Compound, Symmetry, Method, Plasma energy ratio ħω_p(highest)/ħω_p(middle) from the r2SCAN meta-GGA
orthorhombic Cs2AuCl6, Cmmm, r²SCAN, 12.0